Calculated properties

At the r2SCAN on r2SCAN+rVV10 geometries level, intact adsorbed AlMe2(OiPr) on bare Ru(0001) (coverage 0.99 per nm²) (remark: at best metastable, as a reacted form is lower) shows a WF after adsorption of 3.83 eV.

According to optB88-vdW on rev-vdW-DF2 geometries, an ordered monolayer of the thiol C11H24OS (R-SH → RS* + H*, R = 11-hydroxyundecyl, H* on a surface anion) on bare monoclinic WO3(001) (3.69 molecules per nm², 2 per cell) (remark: this kind of calculation missed its lab check; such changes were mostly too negative; protons moved, so the layer isn't quite the equation's product) has a coating-induced work function change Δφ from the vacuum level shift under flat-band conditions of -1.39 eV.

According to HSE06 on r2SCAN geometries, an In atom (with a share of the trapped electrons; neighbours O at 2.03, 2.12 and 2.18 Å; nearest metal Ga at 2.83 Å; 3.03 Å from the defect) at interstitial H (charge -1; as a hydroxyl; nearest metals Ga at 2.6 Å, In at 2.9 Å, In at 3.0 Å, Ga at 3.8 Å and Zn at 3.8 Å) in amorphous InGaZnO4 of low density (4.75 g/cm³) (remark: such values missed their lab check, which had only other elements; a learned potential made the glass; metals trap two of the electrons, and in HSE06 such forms are almost never as stable as charge +1) has an indium-115 quadrupolar coupling C_Q of -260 MHz and a quadrupolar asymmetry parameter η_Q of 0.83.

At the rev-vdW-DF2 level, CHCHCHC* → CCHCHC* + H* on the Si-terminated NbSi2(10-12) surface (remark: this method missed its lab check) shows an E_TS − E_IS, with the adsorbed reactant as initial state of 0.81 eV.